{"compound": "GeSi9Sn6", "space_group": "#8", "system": "neutral V_Sn center (site 1 of 6), supercell of 48 atoms", "method": "PBEsol", "greatest distance moved by any host atom [angstrom]": 2.352}